Calculated properties

1. bare Cu(111) versus amorphous Si3N4 with 4.3 F and 4.3 NH per nm², initial uptake of tetrakis(tert-butoxo)hafnium with no inhibitor, precursor at 10 Pa: transition-state theory on optB88-vdW//r2SCAN+rVV10 (no better than guessing on published processes) (remark: r2SCAN+rVV10 missed its lab check on sticking probabilities; first steps on ideal surfaces, not a film's selectivity; one patch of a glass that a learned potential made; the slab has a lower form; this approach missed its lab check on selectivity) common logarithm of the uptake-rate ratio Cu(111)/fluorinated Si3N4 at 150 °C -0.4